First-principles data

W migration by the vacancy mechanism in TiO2 (space group P42/mnm) (rutile, on Ti's site, paired with a vacancy of Ti, charge -2) was studied in r²SCAN, where its migration barrier Em in the [0 0 1] direction equals 2.36 eV, its highest TS energy among impurity hops equals 2.16 eV and its Em (3D, upper bound) equals 3.34 eV.

Oxygen-vacancy-assisted migration of oxygen-site fluorine in β-Ga2O3 (+1 charge state) was studied in RPA+ on r2SCAN's orbitals (remark: this method missed its lab check), where its activation energy for migration along [0 1 0] equals 3.54 eV.